[vdW-DF-cx] spinel lithium zinc niobate, uniaxially strained by +0.8% along [001]: m_e* = 0.92 m_e
[DFT-LDA] BeCdHgSe3 (P3m1, trigonal) (remark: doubtful: the gap is so narrow that the bands may be inverted): m_e* = 0.04 m_e